Calculated properties

Task: estimate the r2SCAN+rVV10 result for AuSeO<sub>4</sub> (space group P-1) (calculated at 300 K).
Answer: frequency below which heat is carried in 100 nm grains (90%) 181 cm-1